Calculated properties

At the r2SCAN+rVV10 level, (cyclopentadienyl)tris(dimethylamido)hafnium adsorbed on a full inhibitor layer of butyl(dimethylamino)dimethylsilane (bound by SiMe2(nBu)(NMe2) + H* → SiC6H15* + C2H7N; 2.1 per nm²), less one molecule per cell, on amorphous SiO2 with 4.1×10¹⁴ OH/cm² (1.45 nm² cell) (remark: one patch of a glass that a learned potential made; the slab has a lower form) shows a nearest-neighbor distance from the molecule's N to surface H of 1.65 Å, a height of the precursor Hf atom above the topmost heavy atom of the undisturbed layer of -1.0 Å and a Bader charge of the adsorbate of 0.09 e.